Simulation summary

hybrid DFT (HSE06) run on sapphire (Al2O3), complex of a C substitutional on O and a F substitutional on O, charge +1, spin 1, about C1 symmetry, nucleus: Al with 4 O at 1.80 to 1.91 Å, 1 F at 1.97 Å and 1 C at 2.09 Å, 2.09 Å from the atom with the most spin (remark: the ground state is unsure; the isotropic part lacks core polarization) finished: ²⁷Al principal hyperfine constant Aii (smallest in magnitude) = 36.9 MHz, principal ²⁷Al hyperfine coupling of second-largest magnitude = 37.2 MHz, aluminum-27 A-tensor principal value with the largest magnitude = 59.0 MHz